Simulation summary

[r²SCAN+rVV10 with HSE06 band edges] Na₂HgO₂(001)/GaO₂H(100): VBO (film − the substrate) = 2.56 eV, CBO (film − the substrate) = -0.170 eV
[r²SCAN+rVV10] GaZnPS (112̄0) in R3m: E_surf = 0.9 J/m2
[r²SCAN+rVV10 with HSE06 band edges] TaAs(001)/BaSnO₃(110) interface (remark: this method failed a lab check: a barrier's change between two metals on one substrate): n-type Schottky barrier height = -0.832 eV, p-type Schottky barrier height = 3.42 eV
[r²SCAN+rVV10 with HSE06 band edges] 1L-MoTe₂/1L-ZnPS₃ (remark: this method failed a lab check: barrier for holes): VBO (bottom layer − the top layer) = -1.69 eV
[r²SCAN+rVV10 with HSE06 band edges] BaCu₂Se₂(101)/La₂O₂Te(101): VBO (film − the substrate) = 0.106 eV, CBO (film − the substrate) = -0.822 eV
[r²SCAN+rVV10] Pnnm CrB4(101) on I4/mmm TiAl3(001): interface separation energy = 4.12 J/m2, shortest distance across the interface = 2.22 Å, contact potential difference (CPD) = 1.03 eV
[r²SCAN+rVV10 with HSE06 band edges] 1L-ZrNBr/1L-MoSe₂ (remark: this method failed a lab check: barrier for holes): VBO (bottom layer − the top layer) = 1.40 eV
[HSE06 with spin–orbit coupling] CdTe/MgTe on CdTe(110): CBO (second layer − the first layer) = 0.954 eV, VBO (first layer − the second layer) = 0.671 eV, theoretical Eg(first layer) = 1.27 eV, theoretical Eg(second layer) = 2.89 eV